Simulation summary

## C4H2N5O6Rb in Pc
r2SCAN+rVV10 results
E_above_hull: 517 meV per atom
cohesive energy: 4.74 eV per atom
calculated density: 2.37 g/cm^3